Calculated properties

## hcp Ru(0001) / Pmmn Cu3Al(100) junction, bottom layer first, 4 lower to 1 upper surface cells, strain at most 2.6%, close-packed rows parallel
PBEsol + Landauer transport results
remark: the same calculation in r2SCAN missed its lab check on sharp joins of pure metals; an idealized interface
areal resistance: 1.31 fΩ m²
1 − T̄ for electrons incident from the lower Ru (T̄ = mean transmission probability): 72.1 %
mean interface reflection probability for electrons from the upper Cu$_3$Al: 53.1 %
Landauer conductance per unit area: 0.4778 ×10¹⁵ S/m²

## asymmetric 53° grain boundary (12 -10 -2 3)/(-4 -6 10 13) in hcp Ru
LAK + Landauer transport results
remark: the same calculation in r2SCAN missed its lab check
areal resistance: 0.795 fΩ m²
mean electron reflection probability, (12 -10 -2 3)-grain side: 52.2 %
mean electron reflection probability, (-4 -6 10 13)-grain side: 59.4 %
Landauer conductance per unit area: 0.7018 ×10¹⁵ S/m²

## fcc Cu(111) / Si-terminated fluorite CoSi2(111) junction, bottom layer named first, 7:3 surface-cell coincidence, residual strain ≤ 1.4%, close-packed rows at 11° to those of the preceding crystal
LAK + Landauer transport results
remark: the same calculation in r2SCAN missed its lab check on sharp joins of pure metals; an idealized interface
areal resistance: 1.85 fΩ m²
1 − T̄ for electrons incident from the lower Cu (T̄ = mean transmission probability): 69.4 %
mean interface reflection probability for electrons from the upper CoSi$_2$: 57.3 %
Landauer conductance per unit area: 0.3427 ×10¹⁵ S/m²

## the fcc Cu(111) / about 20 Å of melt-quenched TaN / fcc Cu(111) junction, the lowest in energy of 3 small samples, listed from the bottom up, close-packed rows parallel, the two leads aligned
r2SCAN + Landauer transport results
remark: this method missed its lab check on sharp joins of pure metals; a learned potential made the glass
areal resistance: 6.98 fΩ m²
mean electron reflection probability: 88.6 %
Landauer conductance per unit area: 0.1269 ×10¹⁵ S/m²

## superlattice extrinsic stacking fault on (1 1 1) with displacement vector 1/3[-1 -1 2] on each of two planes in L12 Al3Sc
LAK + Landauer transport results
remark: the same calculation in r2SCAN missed its lab check on pure metals' clean boundaries
areal resistance: 0.848 fΩ m²
mean electron reflection probability: 31.5 %
Landauer conductance per unit area: 0.3715 ×10¹⁵ S/m²

## fcc Cu(111) / Os2Al3-type Os2Al3(110) junction, bottom layer named first, 12:2 surface-cell coincidence, residual strain ≤ 2.3%, close-packed rows at 12° to those of the preceding crystal
PBEsol + Landauer transport results
remark: the same calculation in r2SCAN missed its lab check on sharp joins of pure metals; an idealized interface
areal resistance: 2.41 fΩ m²
1 − T̄ for electrons incident from the lower Cu (T̄ = mean transmission probability): 76.0 %
mean interface reflection probability for electrons from the upper Os$_2$Al$_3$: 53.2 %
Landauer conductance per unit area: 0.2678 ×10¹⁵ S/m²

## melt-quenched Ta$_3$SiN$_2$ film of about 10 Å thickness between two fcc Rh(111) crystals, E$_{min}$ of 3 small samples, layers bottom to top, close-packed rows parallel, leads mutually aligned
r2SCAN + Landauer transport results
remark: this method missed its lab check on sharp joins of pure metals; a learned potential made the glass
areal resistance: 3.20 fΩ m²
mean electron reflection probability: 87.6 %
Landauer conductance per unit area: 0.2742 ×10¹⁵ S/m²

## Σ77 (8-23)[11-2] symmetric tilt grain boundary in fcc Rh
r2SCAN + Landauer transport results
remark: this method missed its lab check; a lower structure may exist
areal resistance: 0.284 fΩ m²
mean electron reflection probability: 40.2 %
Landauer conductance per unit area: 1.413 ×10¹⁵ S/m²

## W/W via interface, bcc (001) on both sides, with 8.3 F atoms/nm² at the interface, bottom-to-top order, close-packed directions parallel
PBEsol with spin–orbit coupling + Landauer transport results
remark: the same calculation in r2SCAN missed its lab check on sharp joins of pure metals; an idealized interface
areal resistance: 1.81 fΩ m²
mean electron reflection probability: 59.7 %
Landauer conductance per unit area: 0.3302 ×10¹⁵ S/m²

## Σ51 (117)[1-10] symmetric tilt grain boundary in fcc Au
LAK + Landauer transport results
remark: the same calculation in r2SCAN missed its lab check
areal resistance: 0.154 fΩ m²
mean electron reflection probability: 11.9 %
Landauer conductance per unit area: 0.7725 ×10¹⁵ S/m²

## hcp Ru(0001) / Pnma Rh2Si(010) junction, bottom layer named first, 12:2 surface-cell coincidence, residual strain ≤ 2.4%, close-packed rows at 3° to those of the preceding crystal
LAK + Landauer transport results
remark: the same calculation in r2SCAN missed its lab check on sharp joins of pure metals; an idealized interface
areal resistance: 2.02 fΩ m²
1 − T̄ for electrons incident from the lower Ru (T̄ = mean transmission probability): 82.2 %
mean interface reflection probability for electrons from the upper Rh$_2$Si: 37.9 %
Landauer conductance per unit area: 0.2969 ×10¹⁵ S/m²

## (111)/(110) interphase boundary between fcc iridium and CsCl-structure NiAl, bottom layer first, 13 lower to 7 upper surface cells, strain at most 1.4%, close-packed rows parallel
PBEsol with spin–orbit coupling + Landauer transport results
remark: the same calculation in r2SCAN missed its lab check on sharp joins of pure metals; an idealized interface
areal resistance: 0.752 fΩ m²
1 − T̄ for electrons incident from the lower Ir (T̄ = mean transmission probability): 64.0 %
mean interface reflection probability for electrons from the upper NiAl: 35.6 %
Landauer conductance per unit area: 0.6621 ×10¹⁵ S/m²